compound; case; functional; remark; product desorption energy [eV]
amorphous SiO2 with 4.1 OH per nm²; "etch step (*O)SiF3 + HCl(g) → *OH + SiClF3(g) (HCl breaking the last Si-O back bond; once the site has reacted with 2 HF), at a site where one Si atom starts bonded to F at 1.56, F at 1.57, F at 1.57, O at 1.60 Å, 1.45 nm² cell"; ωB97M-V//r²SCAN+rVV10 with a CCSD(T) cluster correction; "not checked against measurements; a better way to the gas may need less; one patch of a glass that a learned potential made; one site of one small amorphous model; the surface is metastable, as it has a lower form"; 0.37